Formula  Space group  Method  Result
PdCr3Te8  R-3m  r2SCAN+rVV10  mean net atomic charge of Pd from Bader analysis -0.13 e; mean net atomic charge of Cr from Bader analysis 0.94 e; mean net atomic charge of Te from Bader analysis -0.34 e
O6 Pt1 Ru1 Sr1  P312  DFT-r2SCAN  ΔH_f -1.40 eV per atom